Calculated properties

Within r²SCAN, an O atom (bonded to 2 Ga and 1 Zn; 2.78 Å from the defect) at interstitial H (charge -1; as H on metal; nearest metals Zn at 1.7 Å, Zn at 1.8 Å, Zn at 1.9 Å, Ga at 3.1 Å and Ga at 3.5 Å) in amorphous GaZnO_x (Ga/Zn = 2/1) (remark: such values missed their lab check; a learned potential made the glass; usually not the lowest form at this charge; includes a lasting rearrangement of the glass) is found to have a ¹⁷O QCC (C_Q) of 5.71 MHz and an EFG tensor asymmetry of 0.16.
Mg-substituted wurtzite ZnO (33.3% cation-site substitution) ((0001) film, -2% biaxial strain, Zn₃₂Mg₁₆O₄₈ SQS cell, homogeneous polarization switching via the h-BN-like structure) was studied in HSE06 on r2SCAN+rVV10 geometries (remark: not checked against measurements), where its ferroelectric switching barrier equals 347.7 meV per formula unit.
Within rev-vdW-DF2, SiF₂I on Si-terminated RhSi(011) (MnP prototype, axes b < a < c) (remark: some starts fell apart, so it may be short-lived) is found to have a total net Bader charge summed over the adsorbate atoms of 0.00 e, a work function change upon adsorption at one adsorbate per 1.58 nm² of 0.16 eV and a harmonic ν_max of the adsorbate of 821 1/cm.
Within PBE0-D3(BJ)//ωB97X-D3(BJ), gas-phase negative ion formation via e⁻ + ScCl₂(NCO) → ScCl(NCO)⁻ + Cl (remark: not checked against measurements) is found to have a thermodynamic threshold energy at 0 K of 3.70 eV.